According to r2SCAN on HSE06 geometries, $\mathrm{Ti_{Hf}}$ in hafnium oxide (HfO$_{2}$) [Pca2$_{1}$] (charge +2, spin 1, about C1 symmetry, nucleus: Ti with 7 O at 1.91 to 2.25 Å, part of the defect, 2.25 Å from the atom with the most spin) (remark: a lower, rearranged state exists; the electron may be partly the host's own) has a site spin magnetisation (Voronoi-cell integration) of -0.052 electrons. According to DFT-HSE06, a complex of carbon-site chlorine and silicon-site vanadium in 4H-silicon carbide [P6$_{3}$mc] (4H polytype, charge -1, spin 3/2, on the hexagonal site of C and the hexagonal site of Si, about Cs symmetry, nucleus: Cl with 2 Si at 2.19 to 2.20 Å and 1 V at 2.34 Å, part of the defect, 2.34 Å from the atom with the most spin) has a site spin magnetisation (Voronoi-cell integration) of 0.092 electrons, a site-projected net spin of s character (PAW sphere) of 0.002 electrons, a N$_{p}$↑ − N$_{p}$↓ in the atom's PAW sphere of -0.003 electrons and an integrated d spin density inside the atomic PAW sphere of 0.029 electrons. At the r2SCAN on HSE06 geometries level, a $\mathrm{F_{O}}$-$\mathrm{Y_{Zr}}$ pair in ordered Hf$_{0.5}$Zr$_{0.5}$O$_{2}$ [Pc] (polar orthorhombic phase, Hf and Zr in alternate (001) planes, charge -1, spin 1/2, on the O site with 1 Hf and 2 Zr at a mean 2.11 Å, about C1 symmetry, nucleus: F with 1 Zr at 2.19 Å, 1 Hf at 2.21 Å and 1 Y at 2.34 Å, part of the defect, 2.19 Å from the atom with the most spin) (remark: this charge is never the stable one) shows a site spin magnetisation (Voronoi-cell integration) of 0.017 electrons. According to r2SCAN on HSE06 geometries, Ga on Si's site next to Te on Si's site in diamond cubic Si [Fd-3m] (charge 0, spin 1/2, about C3v symmetry, nucleus: Si with 4 Si at 2.36 Å, 4.48 Å from the atom with the most spin, mean of 3 alike, the higher in isotropic coupling's size of 2 such) (remark: the cell is far too small for this state; sensitive to the k-mesh) has a site spin magnetisation (Voronoi-cell integration) of 0.003 electrons.